Calculated properties

When Ir2Al5 (Cccm) is calculated with r2SCAN, the plasma frequency is 4.58 eV, the rms Fermi velocity is 7.41 ×10⁵ m/s, the resistivity times mean free path is 18.3 ×10⁻¹⁶ Ω m², the lowest plasma frequency is 3.02 eV, the highest plasma frequency is 5.20 eV and the resistivity times mean free path along best axis is 14.0 ×10⁻¹⁶ Ω m².
When Sr₄PdGa₃ (Pmm2) is calculated with r2SCAN, the plasma frequency is 2.66 eV, the rms Fermi velocity is 3.68 ×10⁵ m/s, the resistivity times mean free path is 27.1 ×10⁻¹⁶ Ω m², the lowest plasma frequency is 1.86 eV, the highest plasma frequency is 3.03 eV and the resistivity times mean free path along best axis is 20.6 ×10⁻¹⁶ Ω m².
We ran r2SCAN+rVV10 on KRhP (P4/nmm) and found that its plasma frequency is 3.09 eV, its rms Fermi velocity is 4.33 ×10⁵ m/s, its resistivity times mean free path is 23.4 ×10⁻¹⁶ Ω m², its lowest plasma frequency is 0.79 eV, its highest plasma frequency is 3.74 eV and its resistivity times mean free path along best axis is 16.0 ×10⁻¹⁶ Ω m².
When Zr₂Pd₃ (Cmcm) is calculated with r2SCAN, the plasma frequency is 3.18 eV, the rms Fermi velocity is 3.49 ×10⁵ m/s, the resistivity times mean free path is 18.9 ×10⁻¹⁶ Ω m², the lowest plasma frequency is 2.96 eV, the highest plasma frequency is 3.38 eV and the resistivity times mean free path along best axis is 16.8 ×10⁻¹⁶ Ω m².